DFT results

We ran r2SCAN+rVV10 on Na2CrTi2Te6 (space group P-1) and found that its shortest Cr–Te distance is 2.75 Å, its shortest Ti–Te distance is 2.76 Å and its shortest Na–Te distance is 3.14 Å.

When Y4Rh3Si (space group Pmm2) is calculated with DFT (r2SCAN), the imaginary part of the interband dielectric function at 0.5 eV is 68, the imaginary part of the interband dielectric function at 0.75 eV is 53, the imaginary part of the interband dielectric function at 1 eV is 36, the imaginary part of the interband dielectric function at 1.25 eV is 34, the imaginary part of the interband dielectric function at 1.5 eV is 32 and the imaginary part of the interband dielectric function at 2 eV is 23.